Task: estimate the r²SCAN result for an In atom (bonded to 6 O; 3.30 Å from the defect) at interstitial H (charge +1; as a hydroxyl; nearest metals Ga at 2.4 Å, In at 2.6 Å, In at 2.9 Å, In at 3.1 Å and In at 3.3 Å) in amorphous multicomponent oxide with In, Ga and Zn cations in a mole ratio of 10:1:1 (remark: not checked against measurements; a learned potential made the glass; includes a lasting rearrangement of the glass; without the cell's charged background, about 0.2 eV higher per unit of positive charge; with the core hole its sign may differ).
Answer: initial-state chemical shift of the In 1s binding energy from its mean in the defect-free film -0.21 eV and initial-state In 1s core-level binding energy shift relative to the same atom in the defect-free structure -0.03 eV

Q: What does r²SCAN give for an In atom (bonded to 5 O; to 6 O without the defect; 3.78 Å from the defect) at an O vacancy holding one H (charge +1; as H on metal; the missing O was bonded to 3 In and 1 Ga; nearest metals Ga at 1.7 Å, In at 2.3 Å, In at 2.6 Å, In at 2.7 Å and In at 3.3 Å) in amorphous In-Ga-Zn oxide (In:Ga:Zn = 3:1:1) (remark: not checked against measurements; a learned potential made the glass; without the cell's charged background, about 0.2 eV higher per unit of positive charge; with the core hole its sign may differ)?
A: The initial-state chemical shift of the In 1s binding energy from its mean in the defect-free film is 0.04 eV and the initial-state In 1s core-level binding energy shift relative to the same atom in the defect-free structure is -0.18 eV.

Q: What does r²SCAN give for an In atom (bonded to 6 O; 3.59 Å from the defect) at interstitial H (charge -1; as H on metal; nearest metals In at 1.8 Å, In at 2.0 Å, Ga at 2.1 Å, In at 2.6 Å and In at 3.5 Å) in amorphous In-Ga-Zn oxide (In:Ga:Zn = 4:2:3) (remark: not checked against measurements; a learned potential made the glass; usually not the lowest form at this charge; without the cell's charged background, about 0.2 eV higher per unit of positive charge; with the core hole its sign may differ)?
A: The initial-state chemical shift of the In 1s binding energy from its mean in the defect-free film is 0.14 eV and the initial-state In 1s core-level binding energy shift relative to the same atom in the defect-free structure is -0.06 eV.

Task: estimate the r²SCAN result for an In atom (bonded to 5 O; to 6 O without the defect; 2.60 Å from the defect) at an O vacancy (charge 0; the missing O was bonded to 2 In, 1 Ga and 1 Zn; nearest metals Ga at 1.5 Å, In at 1.9 Å, Zn at 2.0 Å, In at 2.6 Å and Ga at 3.0 Å) in amorphous In-Ga-Zn oxide (In:Ga:Zn = 3:1:2) (remark: not checked against measurements; a learned potential made the glass; with the core hole its sign may differ).
Answer: initial-state chemical shift of the In 1s binding energy from its mean in the defect-free film 0.14 eV and initial-state In 1s core-level binding energy shift relative to the same atom in the defect-free structure 0.08 eV

Task: estimate the r²SCAN result for an In atom (bonded to 5 O; 3.35 Å from the defect) at interstitial H (charge -1; as a hydroxyl; nearest metals In at 2.3 Å, Zn at 2.4 Å, In at 2.6 Å, In at 2.7 Å and In at 3.4 Å) in amorphous In-Ga-Zn oxide (In:Ga:Zn = 4:1:1) (remark: not checked against measurements; a learned potential made the glass; it may ionize in a larger cell; metals trap two of the electrons, and in HSE06 such forms are almost never as stable as charge +1; includes a lasting rearrangement of the glass; without the cell's charged background, about 0.2 eV higher per unit of positive charge; with the core hole its sign may differ).
Answer: initial-state chemical shift of the In 1s binding energy from its mean in the defect-free film 0.23 eV and initial-state In 1s core-level binding energy shift relative to the same atom in the defect-free structure 0.01 eV

Q: What does r²SCAN give for an In atom (bonded to 6 O; 3.89 Å from the defect) at interstitial H (charge +1; as a hydroxyl; nearest metals Zn at 2.5 Å, Zn at 2.5 Å, In at 2.8 Å, In at 2.8 Å and Ga at 2.9 Å) in reduced-density amorphous InGaZnO4 (ρ = 5.24 g cm⁻³) (remark: not checked against measurements; a learned potential made the glass; includes a lasting rearrangement of the glass; without the cell's charged background, about 0.2 eV higher per unit of positive charge; with the core hole its sign may differ)?
A: The initial-state chemical shift of the In 1s binding energy from its mean in the defect-free film is 0.06 eV and the initial-state In 1s core-level binding energy shift relative to the same atom in the defect-free structure is 0.03 eV.

Q: What does r²SCAN give for an In atom (neighbours O at 2.13, 2.14, 2.15, 2.17, 2.28 and 2.30 Å; nearest metal In at 3.13 Å) in amorphous In2O3 (defect-free, quenched sample 1) (remark: not checked against measurements; a learned potential made the glass)?
A: The initial-state chemical shift of the In 1s binding energy from its mean in the defect-free film is -0.21 eV.

Task: estimate the r²SCAN result for an In atom (bonded to 6 O; 2.42 Å from the defect) at an O vacancy holding two H (charge 0; as two H on metals; the missing O was bonded to 2 In, 1 Ga and 1 Zn; nearest metals In at 1.8 Å, Ga at 2.1 Å, Zn at 2.4 Å, In at 2.4 Å and In at 3.4 Å) in amorphous multicomponent oxide with In, Ga and Zn cations in a mole ratio of 2:3:1 (remark: not checked against measurements; a learned potential made the glass; with the core hole its sign may differ).
Answer: initial-state chemical shift of the In 1s binding energy from its mean in the defect-free film -0.14 eV and initial-state In 1s core-level binding energy shift relative to the same atom in the defect-free structure -0.03 eV

Task: estimate the r²SCAN result for an In atom (bonded to 7 O; 3.90 Å from the defect) at an O vacancy (charge 0; the missing O was bonded to 1 In and 3 Zn; nearest metals In at 1.5 Å, Zn at 1.5 Å, Zn at 2.4 Å, Zn at 2.9 Å and In at 3.5 Å) in amorphous In-Ga-Zn oxide (In:Ga:Zn = 5:1:6) (remark: not checked against measurements; a learned potential made the glass; it may ionize in a larger cell; with the core hole its sign may differ).
Answer: initial-state chemical shift of the In 1s binding energy from its mean in the defect-free film 0.19 eV and initial-state In 1s core-level binding energy shift relative to the same atom in the defect-free structure 0.17 eV

Q: What does r²SCAN give for an In atom (bonded to 6 O; 3.97 Å from the defect) at an O vacancy holding one H (charge -1; as H on metal; the missing O was bonded to 1 In and 2 Zn; nearest metals Zn at 1.9 Å, Zn at 2.2 Å, In at 2.4 Å, In at 2.8 Å and Zn at 3.1 Å) in amorphous multicomponent oxide with In, Ga and Zn cations in a mole ratio of 2:1:3 (remark: not checked against measurements; a learned potential made the glass; it may ionize in a larger cell; metals trap two of the electrons, and in HSE06 such forms are almost never as stable as charge +1; without the cell's charged background, about 0.2 eV higher per unit of positive charge; with the core hole its sign may differ)?
A: The initial-state chemical shift of the In 1s binding energy from its mean in the defect-free film is 0.33 eV and the initial-state In 1s core-level binding energy shift relative to the same atom in the defect-free structure is -0.28 eV.

Task: estimate the r²SCAN result for an In atom (bonded to 6 O; 2.67 Å from the defect) at interstitial H (charge +1; as a hydroxyl; nearest metals Ga at 2.3 Å, Ga at 2.5 Å, Ga at 2.6 Å, In at 2.7 Å and In at 3.5 Å) in amorphous multicomponent oxide with In, Ga and Zn cations in a mole ratio of 2:2:1 (remark: not checked against measurements; a learned potential made the glass; includes a lasting rearrangement of the glass; without the cell's charged background, about 0.2 eV higher per unit of positive charge; with the core hole its sign may differ).
Answer: initial-state chemical shift of the In 1s binding energy from its mean in the defect-free film -0.02 eV and initial-state In 1s core-level binding energy shift relative to the same atom in the defect-free structure -0.03 eV

Task: estimate the r²SCAN result for an In atom (bonded to 6 O; 2.73 Å from the defect) at interstitial H (charge +1; as a hydroxyl; nearest metals Zn at 2.4 Å, Zn at 2.5 Å, In at 2.6 Å, In at 2.7 Å and In at 2.9 Å) in indium zinc oxide (amorphous, 2 In per 1 Zn) (remark: not checked against measurements; a learned potential made the glass; without the cell's charged background, about 0.2 eV higher per unit of positive charge; with the core hole its sign may differ).
Answer: initial-state chemical shift of the In 1s binding energy from its mean in the defect-free film 0.07 eV and initial-state In 1s core-level binding energy shift relative to the same atom in the defect-free structure 0.37 eV

Q: What does r²SCAN give for an In atom (neighbours O at 2.16, 2.18, 2.19 and 2.25 Å; H at 1.78 Å; nearest metal Ga at 2.93 Å; 1.78 Å from the defect) at an O vacancy holding two H (charge 0; as two H on metals; the missing O was bonded to 2 In and 1 Zn; nearest metals In at 2.0 Å, Zn at 2.3 Å, In at 2.4 Å, Ga at 2.8 Å and Ga at 3.4 Å) in amorphous multicomponent oxide with In, Ga and Zn cations in a mole ratio of 3:2:1 (remark: not checked against measurements; a learned potential made the glass; with the core hole its sign may differ)?
A: The initial-state chemical shift of the In 1s binding energy from its mean in the defect-free film is 0.83 eV and the initial-state In 1s core-level binding energy shift relative to the same atom in the defect-free structure is 0.33 eV.

Task: estimate the r²SCAN result for an In atom (bonded to 6 O; to 5 O without the defect; 3.49 Å from the defect) at an O vacancy (charge 0; the missing O was bonded to 2 Ga and 1 Zn; nearest metals Ga at 1.4 Å, Ga at 1.7 Å, Zn at 2.0 Å, Zn at 3.0 Å and In at 3.2 Å) in amorphous multicomponent oxide with In, Ga and Zn cations in a mole ratio of 2:1:2 (remark: not checked against measurements; a learned potential made the glass; with the core hole its sign may differ).
Answer: initial-state chemical shift of the In 1s binding energy from its mean in the defect-free film 0.44 eV and initial-state In 1s core-level binding energy shift relative to the same atom in the defect-free structure 0.01 eV

Q: What does r²SCAN give for an In atom (with a share of the trapped electrons; neighbours O at 2.09, 2.19 and 2.22 Å; nearest metal Zn at 2.75 Å; 2.31 Å from the defect) at interstitial H (charge -1; as a hydroxyl; nearest metals In at 2.3 Å, Zn at 2.4 Å, Zn at 2.5 Å, Zn at 2.5 Å and Zn at 2.6 Å) in indium zinc oxide (amorphous, 1 In per 5 Zn) (remark: not checked against measurements; a learned potential made the glass; metals trap two of the electrons, and in HSE06 such forms are almost never as stable as charge +1; without the cell's charged background, about 0.2 eV higher per unit of positive charge; with the core hole its sign may differ)?
A: The initial-state chemical shift of the In 1s binding energy from its mean in the defect-free film is 0.27 eV and the initial-state In 1s core-level binding energy shift relative to the same atom in the defect-free structure is 0.06 eV.

Task: estimate the r²SCAN result for an In atom (bonded to 6 O; 3.60 Å from the defect) at interstitial H (charge -1; as a hydroxyl; nearest metals Zn at 2.4 Å, Ga at 2.9 Å, In at 2.9 Å, In at 2.9 Å and In at 3.0 Å) in amorphous multicomponent oxide with In, Ga and Zn cations in a mole ratio of 2:1:1 (remark: not checked against measurements; a learned potential made the glass; it may ionize in a larger cell; metals trap two of the electrons, and in HSE06 such forms are almost never as stable as charge +1; without the cell's charged background, about 0.2 eV higher per unit of positive charge; with the core hole its sign may differ).
Answer: initial-state chemical shift of the In 1s binding energy from its mean in the defect-free film -0.37 eV and initial-state In 1s core-level binding energy shift relative to the same atom in the defect-free structure -0.11 eV